Simulation summary

Crystal, Space group, Functional, Result
CaTi2WO8, C2/m, r2SCAN meta-GGA, mean Bader effective charge QB of Ca 1.62 e; mean Bader effective charge QB of Ti 2.32 e; mean Bader effective charge QB of W 3.19 e; mean Bader effective charge QB of O -1.18 e
Y3Ni2Ge3, Cmcm, r2SCAN meta-GGA, bulk modulus K 102 GPa
In2Ga3Sn, C2/c, r2SCAN meta-GGA, theoretical Eg (with SOC) 0.00 eV
Ta2FePt6, C2/m, r2SCAN meta-GGA, number of 5d electrons per tantalum atom in filled states 3.9; occupied Ta 5d band centre relative to EF -3.61 eV; number of 3d electrons per iron atom in filled states 6.7; occupied Fe 3d band centre relative to EF -2.77 eV; number of 5d electrons per platinum atom in filled states 8.9; occupied Pt 5d band centre relative to EF -3.86 eV
Fr3AlF6, Fm-3m, r2SCAN meta-GGA, E_f -3.4 eV per atom
Sc2PtSi, Amm2, r2SCAN meta-GGA, average Bader volume per Sc atom 11.1 Å³; average Bader volume per Pt atom 28.3 Å³; average Bader volume per Si atom 23.8 Å³
Zr4AsP3, R-3m, r2SCAN meta-GGA, number of 4d electrons per zirconium atom in filled states 3.1; occupied Zr 4d band centre relative to EF -3.45 eV; number of 4s electrons per arsenic atom in filled states 1.5; occupied As 4s band centre relative to EF -11.74 eV; number of 4p electrons per arsenic atom in filled states 3.8; occupied As 4p band centre relative to EF -3.72 eV
Cu2InTeS2, Cc, r2SCAN meta-GGA, closest Cu–S contact distance 2.25 Å; closest In–S contact distance 2.48 Å; closest Cu–Te contact distance 2.54 Å